| Compound | Case | Functional | Remark | Bader charge of N (ground state) [e] |
|---|---|---|---|---|
| β-Si3N4(0001) with 6.0 Si-H and 6.0 NH per nm² | surface N atom (bonded to 2 Si, and to O of the adsorbate; 0.3 Å above the adsorbate-free surface's top heavy atom) beside reacted O3 (split into OH (with H from the slab, on Si), O (on Si) and O (on N)), at a coverage of 0.67/nm² | r²SCAN on r²SCAN+rVV10 geometries | other products may be lower | -0.91 |